DFT results

HSE06 predicts that Pt2CuAl (space group Pmmm) has a DOS near EF (about ±0.2 eV) of 0.174 states/eV per atom and a Fermi-surface average of vF of 12.10 10⁵ m/s.
MACE-MPA-0 (machine-learned potential) gives RuTiSr2O6 (space group #225) a V/N of 12 Å3/atom.
r²SCAN predicts that TiRuFeGe (space group F-43m) (+3% uniaxial strain along [001], other dimensions held) (remark: without LO-TO splitting) has a maximum zone-center phonon frequency (no LO-TO splitting) of 266 cm⁻¹.
PET-MAD-S 1.6 (machine-learned potential) gives Li4Cs4PoTe3 (space group #107) (remark: without LO-TO splitting) a maximum zone-center phonon frequency (no LO-TO splitting) of 304 cm⁻¹.
vdW-DF2 gives PtTi3S3Se5 (space group #156) a V/N of 24 Å3/atom.
HSE06 predicts that Sn2Pd2Se5S (space group #8) has a calculated band-gap energy of 1.6 eV.
HSE06 gives CdPb6Se7 (space group #139) ((110) plane strained biaxially by -0.5%) a lattice parameter a of 4.334 Å, a lattice parameter c of 42.37 Å, a ρ of 7.965 g/cm³, a ⟨dNN⟩ of 2.917 Å, a shortest Cd–neighbor distance in the first coordination shell of 2.753 Å and a maximum first-shell bond length around cadmium of 3.074 Å.
r²SCAN gives AuBa2O2I (space group #166) a formation enthalpy of -2.2 eV atom⁻¹.
PBEsol gives V3Cu (space group Cmmm) a compression modulus of 189 GPa.
LDA gives Pt5Ge (space group #12) (remark: doubtful: it includes the strain energy of another functional's geometry) a formation enthalpy of -0.1 eV atom⁻¹.
MACE-MPA-0 (machine-learned potential) gives CdZnMgO3 (space group #1) a formation enthalpy of -1.8 eV atom⁻¹.
r2SCAN+D3(BJ) gives Mg2Al2Se5 (space group P-3m1) a lowest optical phonon frequency at Γ (imaginary shown as negative) of 37.81 cm⁻¹.
r²SCAN predicts that Ge5C (space group #4) (+4.5% uniaxial deformation along [010]) (remark: doubtful) has an elastic strain energy of 1.537 meV atom⁻¹.
r²SCAN predicts that ZnHg3Se4 (space group #160) has a lattice parameter a of 4.270 Å, a lattice parameter c of 42.21 Å, a ρ of 7.349 g/cm³, a ⟨dNN⟩ of 2.588 Å, a shortest Hg–neighbor distance in the first coordination shell of 2.647 Å and a maximum first-shell bond length around mercury of 2.663 Å.
revTPSS predicts that SrCaO2 (space group P4/mmm) (3 + 3 superlattice) has a calculated band-gap energy of 3.4 eV.
r2SCAN+D3(BJ) predicts that cinnabar (HgS) ((10-10) plane strained biaxially by -1.5%) has a lattice parameter c of 9.412 Å, a ρ of 8.133 g/cm³, a ⟨dNN⟩ of 2.389 Å, a shortest Hg–neighbor distance in the first coordination shell of 2.387 Å and an out-of-plane strain ε⊥ for the (10-10) orientation of 1.380 %. As measured, unstrained HgS (cinnabar, P3121) has a = 4.15, c = 9.51 Å and a density of 8.1 g/cm³.
MACE-MPA-0 (machine-learned potential) predicts that NiRh2LaB (space group #123) (remark: without LO-TO splitting) has a maximum zone-center phonon frequency (no LO-TO splitting) of 430 cm⁻¹.
r²SCAN predicts that In3Sc2YSe6 (space group #12) has a lattice parameter a of 6.926 Å, a length of lattice vector b of 11.98 Å, a lattice parameter c of 8.008 Å, a ρ of 5.203 g/cm³, a ⟨dNN⟩ of 2.863 Å and a lattice parameter β (conventional cell) of 106.7 degrees.
r2SCAN+rVV10 gives SnNiF6 (space group #148) (external pressure of 5 GPa) a calculated band-gap energy of 3.2 eV.
AM05 gives Hf2ScN3 (space group #164) a DOS near EF (about ±0.2 eV) of 0.245 states/eV per atom.
PBEsol gives CrB4 (space group #71) ((001) plane strained biaxially by -0.8%) a lowest optical phonon frequency at Γ (imaginary shown as negative) of 420.7 cm⁻¹.
r2SCAN+rVV10 predicts that PdIrSi2 (space group #26) has a DOS near EF (about ±0.2 eV) of 0.195 states/eV per atom.
PBEsol predicts that Cs2RbAlCl6 (space group Fm-3m) (remark: without LO-TO splitting) has a maximum zone-center phonon frequency (no LO-TO splitting) of 348 cm⁻¹.
r²SCAN gives CoNi2Ga3 (space group P4/mmm) (at 2 GPa) a volumetric strain of -1.064 %.